Simulation summary

Task: estimate the HSE06 result for Ba on Al's site in alpha-Al2O3 [R-3c] (charge -1, Ba relaxed off the site).
Answer: Ba self-force constant along the softest principal axis 15.1 eV/Å², on-site IFC of Ba (intermediate axis) 33.1 eV/Å² and maximum principal value of the onsite force-constant tensor Φ_ii of the barium atom 33.1 eV/Å²